Computed values

TaIr₇ (Fm3̄m), neutral interstitial C atom (Cᵢ), cell size N_atoms = 32 | AM05 | density of states within about 0.4 eV of the Fermi level 0.715 states/eV per atom
SrAg₂AlSe₄ (I222) | PBEsol | formation energy -0.81 eV per atom
Fe₅Al₂ (R3̄m), (0001) facet, film thickness 11.6 Å | HSE06 | computed band gap 0.00 eV
Cu₂FeSnS₄ (I4̄2m) | PBEsol (remark: not the ground state) | computed gap between filled and empty levels 0.000 eV
InGa₂Al₂Sb₅ (Cm), (010) facet, film thickness 8.8 Å | HSE06 | mean distance to the nearest neighbour 2.668 Å | distance between the film's outermost nuclei 7.435 Å | shortest distance between two atoms 2.631 Å
Ba₂Ag₃GaAl₄ (C222), Ca-on-Ba substitution (CaBa), 1 in every 6 substituted | r2SCAN | density of states within about 0.4 eV of the Fermi level 0.494 states/eV per atom
LiRaAgAs₂ (I4̄m2), (100) facet, film thickness 6.9 Å | r2SCAN+SOC | surface energy 0.74 J/m²
Lu₄Te₃S₃O (C2) | HSE06 | onset of strong absorption (10 per μm) 2.236 eV | reflectance at 589 nm 30.11 % | refractive index at 589 nm 3.381 | extinction coefficient at 589 nm 0.395 | refractive index at 193 nm 2.269 | extinction coefficient at 193 nm 1.760
NbRhAs₂ (Pnma) | MACE-MPA-0 (machine-learned potential) | shear modulus (Hill average) 67.73 GPa | Young's modulus (Hill average) 176.4 GPa | Poisson's ratio (Hill average) 0.303 | longitudinal speed of sound in a polycrystal 5.208 km/s | transverse speed of sound in a polycrystal 2.771 km/s | elastic Debye temperature 363.8 K
Ca₃VN₃ (Cmcm), (001) facet, film thickness 10.0 Å | r2SCAN+D3(BJ) | ionization energy 2.97 eV
KTlCl₂ (R3m), (112̄0) facet, film thickness 8.7 Å | r2SCAN | surface energy 0.20 J/m²
HfNb₃CN₂ (C2), Si-on-C substitution (SiC), 1 in every 5 substituted | SG4 (remark: doubtful: it includes the strain energy of another functional's geometry) | substitution energy 3.90 eV